First-principles data

BiRhO3 in C2/m by r²SCAN + SOC → energy separation of the spin-split valence bands 0.00 meV, valence-band linear Rashba/Dresselhaus spin-splitting coefficient 0.00 eV Å, SOC-induced conduction-band spin splitting 0.00 meV, spin-splitting coefficient α_CB 0.00 eV Å